Simulation summary

According to DFT (PBEsol), orthorhombic Sc2ZrS4 in Cmmm, no. 65 has a formation energy per atom of -1.93 eV per atom. At the r2SCAN meta-GGA level, tetragonal Lu2NiPd in P4/mmm, no. 123 shows an atomic volume of 18.8 Å^3/atom. According to r2SCAN+rVV10, hexagonal BaAgP in P6_3/mmc, no. 194 has a static εr of 21.0. At the r2SCAN+rVV10 level, α-NaVO3 in C2/c shows a formation energy per atom of -2.52 eV per atom. In experiments on NaVO3 (C2/c), the formation enthalpy is -1145 kJ/mol, or -2.373 eV/atom (monoclinic, 298 K). At the GW (G₀W₀@r2SCAN) level, rhombohedral LiIn2P2 in R-3m, no. 166 (start: r²SCAN) shows a calculated band gap of 1.29 eV. According to r2SCAN+rVV10, Li3MoO4(OH) in Cc has a formation energy per atom of -2.10 eV per atom. At the r2SCAN meta-GGA level, rhombohedral Ca3B2N4 in R-3m, no. 166 shows a magnetic moment of 0.00 μB per atom. At the r2SCAN+rVV10 level, trigonal Li2CeBr6 in P-31m, no. 162 shows a volumetric mass density of 4.23 g/cm³, an energy above the convex hull of competing phases of 23 meV per atom and an atomisation energy per atom of 3.56 eV per atom.